DFT results

mBEEF gives Ga₂Al₆N₆AsP in Cm (remark: doubtful: it includes the strain energy of another functional's geometry) an enthalpy of mixing ΔH_mix from the Pm end members GaAl₃N₃As and GaAl₃N₃P of 1.605 meV/atom.